First-principles data

Compound, Space group, Case, Functional, Result, measured
AgAu2CuSn2, Immm, -, PET-OMat-S (machine-learned potential), B0 83 GPa, -
Si5Sn, Imm2, "(010) surface plane, 17.8 Å film, hydrogen-capped", DFT (PBEsol), surface energy γ relative to the bulk crystal and gas-phase H2 0.187 J m-2, -
Hg3SeTe5Zn3, P31m, -, DFT (PBEsol), ΔH_mix relative to HgZnSe2 (P3m1) and HgZnTe2 (P3m1) 9.538 meV per atom, -
C14 Al2Hf, -, "(10-10) surface plane, 13.5 Å film", DFT (r2SCAN), mean nearest-neighbour (NN) spacing 2.721 Å; film thickness t from the outermost nuclear positions 12.53 Å; smallest interatomic separation 2.461 Å, -
dhcp Au, -, "(0001) surface plane, 4.8 Å film", EAM (force field), γ_surf 0.75 J m-2, Au (Fm-3m): mean surface energy = 1.35 J/m²
GeNiPtSi, P21/m, "(010) surface plane, 3.5 Å film", DFT (PBEsol), γ_surf 1.31 J m-2, -
Al2O3, -, "(0001) film, about 9 Å thick, with V for the outermost Al", optB88-vdW, net spin moment 0.20 Bohr magnetons per atom, -
Li3PSe4, I-42m, -, SevenNet-0+D3(BJ) (machine-learned potential), Hill shear modulus 4.43 GPa; E_VRH 12.59 GPa; C11 36.47 GPa; C12 24.16 GPa; C13 24.51 GPa; C33 25.82 GPa, -
Cd3SeTe2, P3m1, "(11-20) surface, 9.2 Å film", revPBE+D3, electron affinity 3.91 eV, -
S4Sn3Te4Ti, C2/m, -, DFT (PBEsol), volume per atom 26.8 Å3/atom, -
LaSc2BiO6, R3, "neutral Bi interstitial, 30-atom cell", DFT (PBEsol), net spin magnetic moment per cell 0.998 μB; largest local spin magnetic moment μ_spin 0.306 μB, -
As4GaIn5N2, P1, -, DFT (LDA), enthalpy of formation -0.22 eV per atom, -
K2PtH4, I4/mmm, "(100) surface, 11.3 Å film", DFT (PBEsol), valence band maximum below the vacuum level 4.93 eV, -
As3In5Sb2, Imm2, "(100) surface plane, 9.0 Å film", DFT (PBE), electron affinity 4.01 eV, -
2H-SnS2, P-3m1, "sheet, 2 layers", HSE06@PBE, theoretical Eg (direct) 2.544 eV, "bulk SnS2 (CdI2 type (C6), P-3m1): smallest direct gap = 2.88 eV (direct transition, optical absorption)"
SnGeSi2O8, C2, -, hybrid DFT (HSE06), theoretical band gap 5.13 eV, -